Within r2SCAN+rVV10 shifted to the HSE06 gap, monoclinic C12H18BaN8O10 [#5] is found to have a refractive index at 589 nm at 27° to the c axis of 1.62, a refractive index along the b axis at 589 nm of 1.72 and a n (λ = 589 nm, E at 41° to a) of 1.78.

triclinic C8H5Cl2NO2S4 [#2] was studied in r2SCAN+rVV10 shifted to the HSE06 gap, where its index of refraction at 36° to the b-axis for a wavelength of 589 nm equals 1.86, its n (λ = 589 nm, E at 43° to a) equals 1.90 and its refractive index at 589 nm at 12° to the c axis equals 2.43.